First-principles data

At the PBEsol level, Sb substituting for Mg in rutile MgF2 [P42/mnm] (1 in 8) shows a lattice parameter a of 4.696 Å, a unit-cell parameter c of 3.200 Å, an average distance from the impurity site to the 6 nearest atoms of 2.311 Å and a volume change per atom of 7.935 %.

According to HSE06+D3(BJ)-ATM, HfSiC2 [Cmc21] (under +1.5% of biaxial strain in the (10-10) plane (on the ordered crystal's own axes)) has a theoretical largest eigenvalue gap in the neighborhood of the Fermi level of 1.633 eV and a theoretical HOMO-LUMO gap of 1.633 eV.

According to vdW-DF-cx, Sr4PdPb [Pmn21] has a density of states N(E) averaged over approximately E_F ± 0.4 eV of 0.556 states/eV per atom.

At the PBE level, the (100) surface of PdNi5 [C2/m] (18.6 Å film) shows a mean NN distance of 2.491 Å, a height difference between the highest and lowest nuclei in the film of 16.65 Å and a smallest interatomic separation of 2.444 Å.

At the PBEsol level, VNbO4 [Pmma, #51] shows a net spin moment of 0.33 μB/atom.

At the PBE level, B2 MgAg (remark: doubtful: it includes the strain energy of another functional's geometry) shows a ΔH_f of -0.24 eV atom⁻¹. In the lab, it shows a formation enthalpy of -0.19 eV/atom.

According to PBE, the (11-20) surface plane of ordered ZnS0.5Se0.5 [R3m, #160] (thickness t = 7.9 Å) has a mean NN distance of 2.336 Å, a height difference between the highest and lowest nuclei in the film of 6.506 Å and a smallest interatomic separation of 2.284 Å.

At the r²SCAN level, the (110) surface of cubic BAs [F-43m] (8.4 Å film) shows a CBM depth below vacuum of 4.71 eV.